* tetragonal rutile SnO2, at a pressure of 6 GPa: DFT (PBEsol) mean electron mass 0.19 electron masses [measured: SnO2 (P42/mnm) at ambient pressure: electron mass 0.3 m_e (density-of-states)]